Computed values

- orthorhombic LiSrBi (space group Pnma, No. 62): r2SCAN+rVV10 heat of formation -1.01 eV per atom
- orthorhombic GeI2 (germanium diiodide) (space group Pnma, No. 62): r2SCAN+rVV10 heat of formation -0.28 eV per atom [lab value: GeI2 (P-3m1): formation enthalpy = -88.002 kJ/mol (298 K)]
- trigonal Hg3SbF6 (space group P-3m1, No. 164): r2SCAN+rVV10 heat of formation -1.80 eV per atom
- trigonal SrPb2I6 (space group P321, No. 150): r2SCAN+rVV10 heat of formation -1.07 eV per atom
- KNbS2 (space group P63/mmc): rev-vdW-DF2 heat of formation -1.31 eV per atom
- tetragonal BaCu2Sn2 (space group I4/mmm, No. 139): r2SCAN heat of formation -0.36 eV per atom
- hexagonal WMo3C4 (space group P-6m2, No. 187): r2SCAN heat of formation -0.16 eV per atom
- orthorhombic Lu2BN2 (space group Cmcm, No. 63): r2SCAN heat of formation -1.70 eV per atom
- Cs2LiBiCl6 (space group Fm-3m): r2SCAN+rVV10 heat of formation -1.94 eV per atom
- SrInAsO (space group R3m): r2SCAN heat of formation -1.67 eV per atom
- Sr(ClO2)2 (space group Ccce): r2SCAN+rVV10 heat of formation -1.02 eV per atom
- rhombohedral GaSbO3 (space group R3m, No. 160): r2SCAN+rVV10 heat of formation -1.70 eV per atom
- hexagonal YbHgPb (space group P6_3/mmc, No. 194): r2SCAN heat of formation -0.41 eV per atom
- NaTlAg2Cl4 (space group Pmmm): r2SCAN heat of formation -1.08 eV per atom
- monoclinic HfO(ClO2)2 (space group C2, No. 5), treated as non-magnetic: r2SCAN heat of formation -1.12 eV per atom
- Cu2ZnSiTe4 (space group I-4): r2SCAN heat of formation -0.23 eV per atom